Simulation summary

Q: What does r²SCAN+rVV10 give for La2O3-doped SiO2 glass (13 mol% La2O3) (remark: a learned potential made the glass)?
A: The electronic dielectric constant εel is 2.63 and the static dielectric constant is 7.73.

Q: What does r²SCAN+rVV10 give for Ta2O5-doped ZrO2 glass (22 mol% Ta2O5) (remark: a learned potential made the glass)?
A: The electronic dielectric constant εel is 4.67 and the static dielectric constant is 23.5.

Task: estimate the r²SCAN+rVV10 result for PbO-ZrO2 glass (50 mol% ZrO2, balance PbO) (remark: a learned potential made the glass).
Answer: electronic dielectric constant εel 4.75 and static dielectric constant 22.2

Q: What does r²SCAN+rVV10 give for melt-quenched amorphous TiZrOx (Ti:Zr = 85:15) (remark: a learned potential made the glass)?
A: The electronic dielectric constant εel is 5.61 and the static dielectric constant is 32.3.

Q: What does r²SCAN+rVV10 give for Al2O3/TiO2-doped HfO2 glass (11.7 mol% Al2O3 and 10.1 mol% TiO2) (remark: a learned potential made the glass)?
A: The electronic dielectric constant εel is 4.15 and the static dielectric constant is 18.3.

Q: What does r²SCAN+rVV10 give for amorphous Si50Ba25P25 oxide (remark: a learned potential made the glass)?
A: The electronic dielectric constant εel is 2.48 and the static dielectric constant is 7.30.

Q: What does r²SCAN+rVV10 give for amorphous Ta40Hf28Al16Zr16 oxide (remark: a learned potential made the glass)?
A: The electronic dielectric constant εel is 4.13 and the static dielectric constant is 17.4.

Task: estimate the r²SCAN+rVV10 result for In2O3-SiO2-SnO2 glass (17.2 mol% SiO2 and 10.3 mol% SnO2, balance In2O3) (remark: a learned potential made the glass).
Answer: electronic dielectric constant εel 4.19 and static dielectric constant 15.2